Task: estimate the r²SCAN result for cubic ZnIr₇ (#225).
Answer: bulk modulus 340 GPa

Q: What does HSE06 give for Ca4Au3Sb (I4/mmm)?
A: The bulk modulus is 48 GPa.

Q: What does PET-OMat-S (machine-learned potential) give for tetragonal MnCrV₄ (#123)?
A: The bulk modulus is 204 GPa.

Task: estimate the SevenNet-0 (machine-learned potential) result for orthorhombic CuAgIrCo (#25).
Answer: bulk modulus 160 GPa

Task: estimate the r²SCAN result for Ag2SiTe3 (Imm2).
Answer: bulk modulus 45 GPa

Task: estimate the MACE-MPA-0 (machine-learned potential) result for tetragonal PtPdLaGe₂ (#119).
Answer: bulk modulus 98 GPa

Task: estimate the SevenNet-0 (machine-learned potential) result for rhombohedral CoMn₃V₂ (#166).
Answer: bulk modulus 241 GPa

Task: estimate the r²SCAN result for tetragonal AgK₅O₂Se (#123).
Answer: bulk modulus 26 GPa

Q: What does SevenNet-l3i5 (machine-learned potential) give for tetragonal Zn₆NbMn (#123)?
A: The bulk modulus is 105 GPa.

Task: estimate the PBEsol result for orthorhombic Pd₂PtCo (#25).
Answer: bulk modulus 226 GPa

Task: estimate the PBEsol result for rhombohedral MoMgN₂ (#166).
Answer: bulk modulus 244 GPa

Task: estimate the PET-OMAD-S (machine-learned potential) result for cubic PbRuLa₃ (#221) (at the lattice parameters of La₃RuSn).
Answer: bulk modulus 53 GPa

Q: What does GAM give for monoclinic PbCdMg₃SeTe₄ (#8)?
A: The bulk modulus is 29 GPa.

Q: What does r²SCAN give for HfAu4Cd (C2/m)?
A: The bulk modulus is 133 GPa.

Task: estimate the PBEsol result for tetragonal Al₃Au₄La (#123) (at the lattice parameters of LaAu₄Ga₃).
Answer: bulk modulus 105 GPa

Q: What does MACE-MPA-0 (machine-learned potential) give for Hg3BeSTe3 (R3m)?
A: The bulk modulus is 40 GPa.

Task: estimate the r²SCAN result for rhombohedral InTlF₆ (#148) (at the lattice parameters of TlGaF₆).
Answer: bulk modulus 69 GPa

Q: What does HSE06 give for BaZn2Si (R3m)?
A: The bulk modulus is 40 GPa.

Q: What does MACE-MPA-0 (machine-learned potential) give for tetragonal ordered W₁.₅Mo₁.₅Ni (#99)?
A: The bulk modulus is 279 GPa.

Q: What does PET-OMat-S (machine-learned potential) give for cubic AgFe₄Hf (#216)?
A: The bulk modulus is 112 GPa.

Task: estimate the PET-MAD-S 1.6 (machine-learned potential) result for tetragonal Zn₃Rh₄As (#139).
Answer: bulk modulus 172 GPa

Q: What does PBEsol give for monoclinic TiWSr₂O₆ (#12)?
A: The bulk modulus is 190 GPa.

Q: What does PET-MAD-S 1.6 (machine-learned potential) give for Ba2Mg5Si3 (P4mm)?
A: The bulk modulus is 41 GPa.

Task: estimate the PET-OMat-S (machine-learned potential) result for cubic PdCoAs (#216).
Answer: bulk modulus 136 GPa